| Crystal | Case | Functional | Remark | Harmonic wavenumber [cm-1] |
|---|---|---|---|---|
| α-cristobalite SiO2(101) with 4.9 single silanols per nm² | band of the antisymmetric Si-O stretch of O bonded to two Si (one mode per cell) at the reacting site after the step O-H* + SiMe2(NMe2)2 → O-SiMe(NMe2)2* + CH4, 1.6 nm² cell | r2SCAN+rVV10 | such values missed their lab check in r2SCAN+rVV10; the product may have lower forms | 1125 |